Simulation summary

- Al₂Ga₄As₃I₃ in Cm: PET-OMat-S (machine-learned potential) (remark: doubtful: it includes the strain energy of another functional's geometry) energy of formation -0.21 eV per atom
- ReMo3S5Se3 in Pm: PET-OMat-S (machine-learned potential) (remark: doubtful: it includes the strain energy of another functional's geometry) energy of formation -0.65 eV per atom
- Ti₂ZrCN₂ in P3m1: DFT (PBEsol) energy of formation -1.58 eV per atom
- In₂Al₃As₂P₃ in Cm: PBE+D3 (remark: doubtful: it includes the strain energy of another functional's geometry) energy of formation -0.43 eV per atom
- iron(II) sulfide (FeS) in P4/nmm: PW91 (remark: doubtful: it includes the strain energy of another functional's geometry) energy of formation -0.49 eV per atom [experiment: FeS (phase not stated): formation enthalpy -95.06 kJ/mol, or -0.4926 eV/atom (298 K)]
- CdSn₅O₆ in Pmm2: RPBE+D3 (remark: doubtful: it includes the strain energy of another functional's geometry) energy of formation -1.13 eV per atom
- LiMnAs in P4/nmm: DFT (PBEsol) (remark: not the ground state) energy of formation -0.30 eV per atom
- Ca2NBr in R-3m: PBE+D4 (remark: doubtful: it includes the strain energy of another functional's geometry) energy of formation -1.61 eV per atom